LuPd4 in I4/m, tetragonal was studied in HSE (remark: doubtful: it includes the strain energy of another functional's geometry), where its E_f equals -0.84 eV/atom.